| compound | system | method | remark | result |
|---|---|---|---|---|
| gaseous Rh(C2H4) | name: (ethylene)rhodium | binary-encounter-Bethe (BEB) theory on Hartree-Fock orbitals with an ωB97M-V threshold | not checked against measurements; Hartree-Fock's electronic state may differ from DFT's | total electron-impact ionization cross section at 8 eV 0.0887 Å²; total electron-impact ionization cross section at 10 eV 0.608 Å²; total electron-impact ionization cross section at 12 eV 1.55 Å²; total electron-impact ionization cross section at 15 eV 3.20 Å²; total electron-impact ionization cross section at 20 eV 5.79 Å²; total electron-impact ionization cross section at 30 eV 9.21 Å² |
| tetragonal (P42/nmc) ZrO2 with Ti on 12.5% of the cation sites | clamped to the polar phase's (111) plane at +2% biaxial strain, in its own lowest orientation, one quasi-random Zr28Ti4O64 cell | r²SCAN+rVV10 | not checked against measurements; the tetragonal cell is distorted, and is tetragonal only on average | mean optical permittivity 5.16 |